[r2SCAN-D4//ωB97X-D3(BJ)] the gas-phase reaction Mo(cyclo[CH2CHCHCHCHCHCH])(CO)2 + B(OH)(OSiH3)2 → MoH(cyclo[CH2CHCHCHCHCHCH])(OB(OSiH3)2)(CO)2, second reactant: a molecular model of boron's hydroxyl; surface modeled: silica (remark: not checked against measurements): reaction enthalpy at 298 K = -81.3 kJ/mol
[B3LYP-D4/C-PCM] third transition state in the aqueous cleavage of the Ge-N bond of Ge(OH)3-NHGe(OH)3 (a cluster model of the oxidised surface of a nitride of Ge) by OH⁻, 3 further explicit waters, etchant at 1 mol/L, associative path; at this point: H transfer: Ge-N distance (bond to the leaving group) = 2.235 Å, magnitude of the imaginary frequency = 340 cm-1
[rev-vdW-DF2] NH2 on Ir(111) with 7.8 preadsorbed F atoms per nm², 1.03 nm² cell (remark: this method missed its lab check on clean surfaces): formation energy (against NH3(g) and H2(g)) = -1.06 eV, change in adsorption energy from the clean surface (positive if weaker) = -0.56 eV
[TASK] C DB backed by three Si atoms near the 4H-SiC(1-100)/SiO2 interface, 1.4 Å into the 4H-SiC from interface 2 (remark: one site in one model; one charge is only metastable; the same calculation in HSE06 failed its lab check): transition level above valence band of 4H-SiC (+1/0) = -0.41 eV
[BEEF-vdW on rescaled rev-vdW-DF2 geometries] Sn in place of one Si atom 3.8 Å below the Co/Si-terminated CoSi2(110) surface (remark: the same calculation in rev-vdW-DF2 missed its lab check on pure metals): substitution energy (Sn taken from solid α-Sn, Si returned to solid Si) = 1.72 eV
[ωB97X-D3(BJ)] gaseous Mo(PhEt)(CO), name: carbonyl(ethylbenzene)molybdenum: Hirshfeld charge on the Mo atom = 0.38 e, Hirshfeld charge on the ethylbenzene ligand = -0.20 e, Hirshfeld charge on the carbonyl ligand = -0.18 e
[r²SCAN] monoclinic Ga2O3, F–Al defect pair (F_O–Al_Ga), charge +1, on the Ga site with 6 O at 1.94 to 2.07 Å and the O site with 3 Ga at 1.84 to 1.94 Å, atom: Al with 5 O at 1.85 to 1.98 Å and 1 F at 2.02 Å, part of the defect: Bader charge of Al (ground state) = 2.53 e
[LC-ωPBE-D3(BJ)/SMD//B3LYP-D4] HF-mediated Nb–O bond scission in the Nb2O5 model cluster NbO(OH)2-ONbO(OH)2 in water, 3 further explicit waters, etchant at 1 mol/L, an alternative to the lowest path found, a path on which the metal first binds the new group (remark: this method missed its lab check; rough, as a constrained structure stands in for a saddle; the metal has fewer neighbors than in many solids, so may react far more easily than its film; the metal may hold too few waters; ωB97M-V's barriers on metals are below measured ones; forms with a further bridge, which can be much lower, were left out): Gibbs energy barrier at 25 °C (largest rise from the reactants or any minimum reached first) = 76.8 kJ/mol
[LAK + a wind-force scattering model] HfSi [Pnma], migration of a lattice Si atom into a neighboring V_Si site, 3.63 Å jump with fractional vector 0.5, 0, -0.22 (remark: the same calculation in r2SCAN missed its lab check; its sign is often wrong in transition metals): electron-wind coefficient K, the wind's effective charge times the resistivity (negative if pushed along the electron flow) (current along the jump) = 109 μΩ cm
[ωB97M-V//PBE0-D3(BJ)] gas-phase reaction Zr(OMe)4(C2H4) → Zr(OMe)4 + C2H4 (remark: not checked against measurements; a ligand is only loosely held): bond dissociation enthalpy at 298 K = 11.9 kJ/mol, Gibbs energy of reaction at 298 K and 1 bar = -20 kJ/mol, Gibbs energy of reaction at 500 K and 1 bar = -44 kJ/mol, Gibbs energy of reaction at 700 K and 1 bar = -69 kJ/mol
[r2SCAN+rVV10//rev-vdW-DF2] reaction Rh(cyclo[CCH2CH2CHCHCH2CH2CH])(acac)* → Rh(acac)* + cyclo[CCH2CH2CHCHCH2CH2CH]* on Rh(211), acac: acetylacetonate (remark: this method puts whole depositions too far uphill; the slab's lower magnetic state isn't used): reaction energy (each species adsorbed separately) = -0.42 eV
[RPBE//rev-vdW-DF2] Ru(C2H5)* + H* -> Ru* + C2H6* on ruthenium(10-15) (remark: this method puts whole depositions too far uphill): reaction energy (each species adsorbed separately) = 0.24 eV
[r²SCAN] Σ3 ATGB with boundary planes (11-1) and (-1-15) and tilt axis [1-10] in cubic rock-salt HfN (remark: not checked against measurements): work of separation to the crystal's plain, relaxed faces = 3.00 J/m², work of cleaving the perfect crystal on the boundary's planes = 4.60 J/m²
[r²SCAN] a-InGaZnO4 model prepared by cooling at 3 K/ps, In atom (bonded to 4 O; to 5 O without the defect; 3.23 Å from the defect) at an O vacancy (charge +2; the missing O was bonded to 1 In, 1 Ga and 1 Zn; nearest metals Zn at 2.3 Å, Zn at 2.8 Å, Ga at 3.0 Å, Ga at 3.0 Å and In at 3.2 Å) (remark: not checked against measurements; a learned potential made the glass; without the cell's charged background, about 0.2 eV higher per unit of positive charge; with the core hole its sign may differ): initial-state In 1s binding-energy shift (relative to its element's mean in the defect-free film) = 1.00 eV, initial-state In 1s binding-energy shift (relative to the same atom without the defect) = 0.57 eV
[ωB97M-V//ωB97X-D3(BJ)] gaseous PGMEA, name: 1-methoxy-2-propyl acetate: O 2p share of the orbital emptied by vertical ionization = 68 %, H 1s share of the orbital emptied by vertical ionization = 22 %, C 2p share of the orbital emptied by vertical ionization = 8 %, root-mean-square radius of the orbital emptied by vertical ionization = 1.5 Å
[r2SCAN+rVV10] slab model of the orthorhombic Pca21 ZrO2 (011) surface (free-standing, 8 cation layers), polar axis c, with 1 × (O replaced by N on the positive face and H⁺ added on the negative face) per 38 Å² cell (remark: not checked against measurements): mean bond length in cation layer 1 (counted from the polarization's positive face) = 2.091 Å, mean bond length in cation layer 2 (counted from the polarization's positive face) = 2.164 Å, mean bond length in cation layer 3 (counted from the polarization's positive face) = 2.155 Å, mean bond length in cation layer 4 (counted from the polarization's positive face) = 2.146 Å, mean bond length in cation layer 5 (counted from the polarization's positive face) = 2.147 Å, mean bond length in cation layer 6 (counted from the polarization's positive face) = 2.145 Å
[r2SCAN+rVV10] unsupported 6-cation-layer Hf0.5Zr0.5O2 (001) slab cleaved from the monoclinic P21/c phase, Hf and Zr in alternate planes, with 1 NH3 taken up on each face per 27 Å² cell (remark: the same calculation in HSE06 missed its lab check; sensitive to the arrangement of H; the k-mesh can miss a band edge): ionisation energy (from the bulk band edge, face with the higher vacuum level) = 6.58 eV, ionisation energy (from the bulk band edge, face with the lower vacuum level) = 6.43 eV
[ωB97M-V//r2SCAN+rVV10] a-Ta2O5 (4.7 OH/nm²), reaction Ru(tmm)(CO)3 → Ru(tmm)(CO)2* + CO (Ru(tmm)(CO)3 = tricarbonyl(trimethylenemethane)ruthenium) at a full inhibitor layer of trimethoxy(propyl)silane (bound by Si(nPr)(OMe)3 + H* → SiC5H13O2* + CH4O; 1.6 per nm²), less one molecule per cell,, 1.27 nm² cell (remark: not checked against measurements; an unconfirmed saddle; one patch of a glass that a learned potential made; the slab has a lower form): transition-state energy (relative to the separated reactants) = 0.77 eV, activation barrier (from the adsorbed state) = 1.53 eV, shift of the transition-state energy by the inhibitor (inhibited less uninhibited surface, each at its best site) = 0.13 eV
[RPBE] a single Ru adatom on two layers of pseudomorphic Co on Cu(111) (remark: the same calculation in r2SCAN+rVV10 missed its lab check on metal adatoms; the added element's arrangement is assumed): adsorption energy from the free atom (negative if bound) = -4.241 eV
[scalar-relativistic r2SCAN] an isolated pair of neutral Fe and Tc atoms, lowest electronic state found, spin-unrestricted: expectation value of S² (2 Å apart) = 15.85
[r2SCAN+rVV10] Ga(iPr)3 adsorbed on hydroxylated α-Al2O3(0001), with 15.3 bridging OH per nm², coverage 0.73 per nm², intact: net Bader charge on the adsorbate = -0.04 e, vacuum level shift on adsorption = 0.56 eV
[r²SCAN] SiC [P63mc], Zr_Si at a single Shockley stacking fault (1SSF) of type (4,2) on (0001), 6H polytype, Zhdanov numbers counted towards the Si face, charge 0 (remark: not checked against measurements): segregation energy (on the site nearest the fault plane, negative if bound) = 0.204 eV, segregation energy (on the lowest site near the fault, negative if bound) = -0.012 eV
[LAK] TaPt3 [Pmmn], r2SCAN structure, axes a < c < b: ballistic conductance per area (across the (001) plane) = 0.280 ×10¹⁵ S/m², ballistic conductance per area (across the (100) plane) = 0.535 ×10¹⁵ S/m², ballistic conductance per area (across the (010) plane) = 0.542 ×10¹⁵ S/m², ballistic conductance per area (across the (110) plane) = 0.514 ×10¹⁵ S/m², ballistic conductance per area (across the (101) plane) = 0.465 ×10¹⁵ S/m², ballistic conductance per area (across the (011) plane) = 0.429 ×10¹⁵ S/m²
[ωB97M-V with measured sublimation enthalpies and rev-vdW-DF2's formation energy of the solid] the reaction Ti(C6H6)2(g) + 2 SiH3CH3(g) → TiSi2(s) + 7/3 C6H6(g) + 5 H2(g) (remark: this method missed its lab check): reaction enthalpy at 298 K = -1.24 eV
[RPBE//rev-vdW-DF2] surface reaction cyclo[C(CCH2)CCHCHCH](ads) → cyclo[C(CCH)CCHCHCH](ads) + H(ads) on NiAl(110) with mixed Al/Ni termination (remark: not checked against measurements): reaction energy (each species adsorbed separately) = 0.18 eV
[ωB97M-V without VV10//ωB97X-D3(BJ)] gaseous TeMeBr, name: bromo(methyl)tellurium (remark: not checked against measurements): mean static electronic polarizability = 11.4 Å³
[r2SCAN+rVV10 with HSE06 band edges] Ge4Se3S [P-1], B substitutional on Se, an ordered alloy, on the 2i site with 3 Ge neighbours at a mean 2.56 Å, in the growth that favours it most, with chemical potentials relative to the elements of -0.38 eV for B and -0.48 eV for Se (remark: not checked against measurements): formation energy with Fermi level at valence band top (charge -3) = 5.54 eV
[r2SCAN+rVV10] 180° domain wall of (100) orientation in HfO2 in its polar orthorhombic Pca2_1 structure, with the tetragonal pattern kept and the polar layers in register, at -1% biaxial strain across the polar axis (remark: not checked against measurements): computed band gap (of a single domain, on the supercell's k-mesh) = 5.0 eV, computed band gap (with the walls, on the supercell's k-mesh) = 4.8 eV, valence band edge relative to a single domain's = 0.08 eV, conduction band edge relative to a single domain's = -0.11 eV
[r²SCAN] amorphous Ga-Zn oxide (Ga:Zn = 1:5), Zn atom (bonded to 4 O at 1.96 to 2.00 Å), defect-free, quenched sample 1 (remark: such values missed their lab check; a learned potential made the glass): quadrupole coupling C_Q of ⁶⁷Zn = 15.7 MHz, field-gradient asymmetry η = 0.29
[PBE0-D3(BJ)//ωB97X-D3(BJ)] gas-phase dissociative ionization e⁻ + SnMe(OH)3 → Sn(OH)3 + CH3⁺ + 2 e⁻ (remark: not checked against measurements): thermochemical threshold energy at 0 K = 12.82 eV
[r²SCAN] Al [Fm-3m], under a constant hydrostatic pressure of 8 GPa, in shear on (111) along [11-2], other stresses relaxed, stress and strain counted from the hydrostatic state (remark: past the first instability in r2SCAN): shortest Al-Al distance (among the unstrained crystal's neighbours, at the highest stress) = 2.71 Å, longest Al-Al distance (among the unstrained crystal's neighbours, at the highest stress) = 3.02 Å
[PBE0-D3(BJ)] gas-phase reaction AsH2(tBu) + HF → AsH(tBu)F + H2 (remark: not checked against measurements; the barrier from the reactants' complex may be much higher): activation enthalpy at 298 K (one step, from separated reactants) = 194.1 kJ/mol, activation entropy at 298 K and 1 bar (one step, from separated reactants) = -133 J/(mol K)